* rutile SnO2, substitutional Rh on the Sn site, charge 0, spin 1/2, about D2h symmetry, nucleus: Sn with 6 O at 2.06 to 2.07 Å, 3.18 Å from the atom with the most spin, mean of 2 alike: PBEsol on HSE06 geometries (remark: the isotropic part lacks core polarization) isotropic ¹¹⁹Sn hyperfine coupling a 62.6 MHz, axial ¹¹⁹Sn hyperfine coupling b (A∥ = a + 2b) -0.50 MHz